DFT results

Crystal; Symmetry; Functional; Result
NaSi₂O₄(OH)·H₂O; Fdd2; r2SCAN; "elastic constant (C44) 24.8 GPa; elastic constant (C55) 21.9 GPa; elastic constant (C66) 58.5 GPa"
VRe2O9; Cmc21; r²SCAN+U+rVV10 and HSE06; "elastic constant (C44) 22.0 GPa; elastic constant (C55) 25.7 GPa; elastic constant (C66) 29.7 GPa"
metanatrolite (Na₂Al₂Si₃O₁₀); C2; r2SCAN; "elastic constant (C44) 35.0 GPa; elastic constant (C55) 41.6 GPa; elastic constant (C66) 32.7 GPa; elastic constant (C15) -3.1 GPa; elastic constant (C25) 2.8 GPa; elastic constant (C35) 1.7 GPa"
Ge-III; -; r2SCAN; "elastic constant (C11) 169 GPa; elastic constant (C12) 18.4 GPa; elastic constant (C13) 28.0 GPa; elastic constant (C33) 96.3 GPa; elastic constant (C44) 56.7 GPa; elastic constant (C66) 46.2 GPa"
gamma-NaFeO₂; -; r²SCAN+U and HSE06; "elastic constant (C11) 75.0 GPa; elastic constant (C12) 58.2 GPa; elastic constant (C13) 76.4 GPa; elastic constant (C33) 136 GPa; elastic constant (C44) 37.6 GPa; elastic constant (C66) 31.6 GPa"
FeCrTeO₆; P4₂nm; r²SCAN+U and HSE06; "elastic constant (C11) 274 GPa; elastic constant (C12) 182 GPa; elastic constant (C13) 146 GPa; elastic constant (C33) 436 GPa; elastic constant (C44) 114 GPa; elastic constant (C66) 203 GPa"
Ba₂MgAs₂; Cmc2₁; r²SCAN+rVV10 and r²SCAN; "elastic constant (C44) 20.7 GPa; elastic constant (C55) 30.8 GPa; elastic constant (C66) 29.0 GPa"
KCeSiS4; P21; r²SCAN+rVV10 and HSE06; elastic constant (C46) -0.8 GPa
Ca2Ga2SiO6(OH)2; I-42m; r2SCAN; "elastic constant (C11) 152 GPa; elastic constant (C12) 63.5 GPa; elastic constant (C13) 71.4 GPa; elastic constant (C33) 147 GPa; elastic constant (C44) 47.8 GPa; elastic constant (C66) 41.4 GPa"
ABW-type CsAlSiO₄; -; r2SCAN; "elastic constant (C44) 53.0 GPa; elastic constant (C55) 20.8 GPa; elastic constant (C66) 42.0 GPa"
LiInMo₃O₈; P3m1; r²SCAN+U; "elastic constant (C11) 373 GPa; elastic constant (C12) 143 GPa; elastic constant (C13) 118 GPa; elastic constant (C33) 253 GPa; elastic constant (C44) 77.5 GPa; elastic constant (C14) -10.4 GPa"
AgAuAl2Te4; I-4; r²SCAN+rVV10 and r²SCAN; elastic constant (C16) -0.4 GPa
ZnIn2SnO6; R3; r2SCAN; "elastic constant (C11) 293 GPa; elastic constant (C12) 153 GPa; elastic constant (C13) 105 GPa; elastic constant (C33) 221 GPa; elastic constant (C44) 54.0 GPa; elastic constant (C14) 15.6 GPa"
Na₂W₂O₇; Cmc2₁; r2SCAN; "elastic constant (C11) 375 GPa; elastic constant (C12) 42.6 GPa; elastic constant (C13) 72.0 GPa; elastic constant (C22) 109 GPa; elastic constant (C23) 27.3 GPa; elastic constant (C33) 148 GPa"
Li₃GaSiO₅; Pna2₁; r2SCAN; "elastic constant (C11) 162 GPa; elastic constant (C12) 61.2 GPa; elastic constant (C13) 52.8 GPa; elastic constant (C22) 142 GPa; elastic constant (C23) 50.6 GPa; elastic constant (C33) 170 GPa"
BaZnGeSe₄; Ama2; r²SCAN+rVV10 and r²SCAN; "elastic constant (C44) 20.6 GPa; elastic constant (C55) 12.9 GPa; elastic constant (C66) 15.2 GPa"